| compound | space group | method | result |
|---|---|---|---|
| In2Ti2O7 | C2/m | r2SCANh | total (electronic + ionic) dielectric constant 12.9 |
| SrZn3O4 | Cm | r2SCAN meta-GGA | modulus of rigidity 35 GPa; elastic modulus 84 GPa |
| zincblende cadmium selenide | F-43m | an optimally tuned hybrid (PBE-based) | tuned short-range Fock exchange fraction α 31.9 %; spread Ω of the Wannier function used in the optimal tuning 2.90 Å² |
| Ba3Sc2O5Br2 | I4/mmm | HSE06+D3 | calculated minimum vertical gap between the valence and conduction bands 5.44 eV; theoretical density 5.61 g/cc; decomposition energy (negative if stable) -13 meV/atom |